compound & symmetry & case & theory & result \\
\hline
NbRu5CoAl5 & I-4m2 & - & r²SCAN & unit-cell parameter a 4.238 Å; lattice parameter c 17.93 Å; crystal density 8.168 g/cm³; average nearest-neighbour interatomic distance 2.575 Å; d_min(Al–first shell) 2.550 Å; first-shell Al bond distance (max.) 3.064 Å \\
Pb5Mg2Se2Te5 & R3m & +0.5% biaxial strain in the (0001) plane & PBEsol & cell volume per atom 30 Å³/atom \\